DFT results

r2SCAN meta-GGA run on Sr2Pt4Sn3Bi [P-4m2] finished: unscreened intraband plasma energy = 4.37 eV, lowest of the three principal unscreened plasma energies = 2.39 eV, lowest-energy plasmon = 11.73 eV, LSPR quality factor −ε′/ε″ (λ = 633 nm) = 0.65, solar absorptance αs (opaque) = 36 %, visible light transmittance of a 10 nm film = 37 %
r2SCAN meta-GGA run on GaSc5Si2 [I4/mcm, #140] finished: plasma energy = 1.70 eV, square root of the mean-square Fermi velocity = 2.03 ×10⁵ m/s, ρλ = 38.5 ×10⁻¹⁶ Ω m², minimum plasma frequency = 1.48 eV, largest principal plasma frequency = 1.80 eV, product of bulk resistivity and mean free path (ρ0λ) along the optimal axis = 35.5 ×10⁻¹⁶ Ω m²
r2SCAN+U run on NaMo3O4(PO4)3 [P-1] finished: electron effective mass at 6° from the a axis = 3.3 m_0, electron effective mass at 10° from the normal to the ac plane = 19 m_0
r2SCAN meta-GGA run on Mg4Ni2Sn5 [P2/m] finished: shortest Ni–Sn distance = 2.61 angstrom, shortest Mg–Ni distance = 2.64 angstrom, shortest Sn–Sn bond length = 3.07 angstrom
r2SCAN+rVV10 run on C7H3CdNO4 [P2_1/c, #14] finished: rate of change of the band gap with pressure = -86.5 meV/GPa, calculated V(dE_g/dV) = 1.90 eV, calculated volume deformation potential of the minimum direct band gap = 1.61 eV, bulk modulus under hydrostatic loading = 22.0 GPa
r2SCAN meta-GGA run on Pd3ZrSr2As4 [P-4m2, #115] finished: wavelength of the reflectance dip = 420 nm, reflectivity at the dip wavelength = 34 %
r2SCAN meta-GGA run on Al3Zn8Ag2 [P2/m, #10] finished: Fermi-level DOS projected onto Ag 4d orbitals (per eV per Ag atom) = 0.034, Fermi-level DOS projected onto Zn 3d orbitals (per eV per Zn atom) = 0.008, Fermi-level DOS projected onto Al 3p orbitals (per eV per Al atom) = 0.33
r2SCAN meta-GGA run on YIn(AsO4)2 [I-4m2] finished: main component Vzz of the EFG tensor at Y = 0.79 ×10²¹ V/m², EFG asymmetry parameter η at the Y site = 0.00, main component Vzz of the EFG tensor at In = -1.76 ×10²¹ V/m², EFG asymmetry parameter η at the In site = 0.00, absolute value of the nuclear quadrupole coupling constant of indium = 32.9 MHz, highest zero-field quadrupole resonance frequency of the In nuclei = 5.48 MHz
r2SCAN shifted to the HSE06 gap run on MgGeWO6 [P-31c, #163] finished: long-wavelength refractive index = 2.11, electronic contribution to the dielectric constant = 4.47, n at 589 nm = 2.18, Δn(λ → ∞) = 0.166, birefringence at 589 nm = 0.182, Vd = 21
r2SCAN meta-GGA run on CuPt5Y4 [C2/m, #12] finished: abs. cross section per particle volume (small sphere in water, 400–700 nm) = 16 μm²/μm³, abs. cross section per particle volume (small sphere in water, 700–1350 nm) = 6.7 μm²/μm³
r2SCAN meta-GGA run on Zr2TiZn6 [P6/mmm] finished: shortest Zn–Zn bond length = 2.44 angstrom, shortest Ti–Zn distance = 2.89 angstrom, shortest Zr–Zn distance = 2.93 angstrom
r2SCAN+U run on NiNaF3 [Pnma, #62] finished: elastic modulus c11 = 151 GPa, elastic modulus c12 = 50.5 GPa, elastic modulus c13 = 69.0 GPa, elastic modulus c22 = 148 GPa, elastic modulus c23 = 45.4 GPa, elastic modulus c33 = 119 GPa
r2SCAN meta-GGA run on ZnPtMgY [F-43m, #216] finished: average volume per atom = 19.1 Å³/atom
r2SCAN meta-GGA run on Fe2ScB6 [Immm, #71] finished: maximum local spin magnetic moment μ_spin within a sphere = 1.33 μB
HSE06 hybrid DFT run on C12H16OSe2 [P-1, #2] finished: calculated smallest direct gap = 3.91 eV, calculated band gap in the presence of spin-orbit coupling = 3.87 eV
r2SCAN+U run on Fe2CuSr3O9 [P-3m1, #164] finished: average partial charge on strontium by Bader partitioning = 1.64 e, average partial charge on copper by Bader partitioning = 1.37 e, average partial charge on iron by Bader partitioning = 1.95 e, average partial charge on oxygen by Bader partitioning = -1.13 e
r2SCAN+U run on NiYSrO4 [I4mm, #107] finished: average volume per atom = 12.1 Å³/atom
r2SCAN meta-GGA run on AuAgBa5 [P2_1/m, #11] finished: magnetic polarization J = 0.012 T, spin polarization ratio at the Fermi level = -3 %
r2SCAN meta-GGA run on Ac2(CN2)NI [Cmmm] finished: energy separation ΔE to the next valence band = 0.43 eV
r2SCAN meta-GGA run on ScEuO3 [Pnma, #62] finished: energy above the convex hull = 5 meV atom⁻¹, cohesive energy = 6.44 eV/atom, mass density = 6.44 g cm⁻³
r2SCAN meta-GGA run on ZnKRbF4 [I4mm, #107] finished: energy above the convex hull = 4 meV atom⁻¹, cohesive energy = 3.80 eV/atom, mass density = 3.94 g cm⁻³
r2SCAN meta-GGA run on Mn2Pt9Cu [P4/mmm] finished: absolute value of the nuclear quadrupole coupling constant of copper = 2.20 MHz, highest zero-field quadrupole resonance frequency of the Cu nuclei = 1.10 MHz
r2SCAN shifted to the HSE06 gap run on Sr2GeO4 [Ama2, #40] finished: index of refraction for a-polarized light (589 nm) = 1.77, refractive index nb at 589 nm = 1.77, real part of the refractive index for E ∥ c at 589 nm = 1.80
r2SCAN meta-GGA run on YSrBa2O4 [P2/m, #10] finished: real part of the dielectric function at 633 nm = 0.68, imaginary part of the dielectric constant at a wavelength of 633 nm = 0.76
r2SCAN meta-GGA run on Ta4HfB6 [Cmmm, #65] finished: reflectance at 450 nm = 46 %, reflectance at 550 nm = 51 %, reflectance at 633 nm = 54 %, reflectance at 650 nm = 54 %
r2SCAN meta-GGA run on HfSc3P4 [Cmmm, #65] finished: elastic shear modulus = 80.4 GPa, elastic modulus = 195 GPa, Poisson coefficient = 0.21, mass density = 4.91 g cm⁻³, bulk modulus under hydrostatic loading = 114 GPa, universal anisotropy factor AU = 0.35
r2SCAN+SOC run on C10H16N6S [P-1, #2] finished: r2SCAN+SOC band gap = 2.80 eV
r2SCAN meta-GGA run on GaZn5Ba6 [Cmmm, #65] finished: unscreened intraband plasma energy = 3.68 eV, lowest of the three principal unscreened plasma energies = 3.34 eV, lowest-energy plasmon = 3.58 eV, spectral width of the transmission window above the plasmon = 0.00 eV, LSPR quality factor −ε′/ε″ (λ = 633 nm) = 0.43, solar absorptance αs (opaque) = 35 %
r2SCAN+rVV10 run on C17H13NO [P-1] finished: C 2p electron count per atom (filled states) = 2.8, DOS-weighted average of E − E_VBM over occupied C 2p states = -4.74 eV, H 1s electron count per atom (filled states) = 0.7, DOS-weighted average of E − E_VBM over occupied H 1s states = -5.52 eV, O 2p electron count per atom (filled states) = 4.6, DOS-weighted average of E − E_VBM over occupied O 2p states = -3.57 eV
r2SCAN meta-GGA run on Y2RuGeSi [C2/m], 99Ru Mössbauer spectrum finished: Ru Mössbauer isomer shift with respect to ruthenium metal = -0.31 mm/s, quadrupolar coupling constant at the Ru nucleus = 0.28 mm/s, main component Vzz of the EFG tensor at Ru = 3.61 ×10²¹ V/m², EFG asymmetry parameter η at the Ru site = 0.82
r2SCAN meta-GGA run on Ir4NbLa2Si3 [P-4m2, #115] finished: cohesive energy including spin-orbit coupling = 6.37 eV/atom
r2SCAN+rVV10 run on Cs2CeAc2S6 [C2/m] finished: m*h,b = 1.7 m_0, hole mass 13° off the a-axis = 1.7 m_0, hole eff. mass (13° from ab-plane normal) = 6.8 m_0